Ru2VTa3 (Cmmm)
functional: the Boltzmann equation for a metal (r2SCAN, scaled by Ziman's formula, with PBEsol's spin-orbit correction)
r2SCAN Ziman electron-phonon resistivity at 77 K, SOC-corrected where applicable: 5.00 uOhm cm

Sc3BiTe2 (R-3m), spin-orbit: if heavy
functional: the Boltzmann equation for a metal (r2SCAN, scaled by Ziman's formula, with PBEsol's spin-orbit correction)
r2SCAN Ziman electron-phonon resistivity at 77 K, SOC-corrected where applicable: 5.50 uOhm cm

W2Si (I4/mcm)
functional: the Boltzmann equation for a metal (r2SCAN, scaled by Ziman's formula, with PBEsol's spin-orbit correction)
r2SCAN Ziman electron-phonon resistivity at 77 K, SOC-corrected where applicable: 3.99 uOhm cm

HgPd3Hf2 (P4mm)
functional: the Boltzmann equation for a metal (r2SCAN, scaled by Ziman's formula, with PBEsol's spin-orbit correction)
r2SCAN Ziman electron-phonon resistivity at 77 K, SOC-corrected where applicable: 4.10 uOhm cm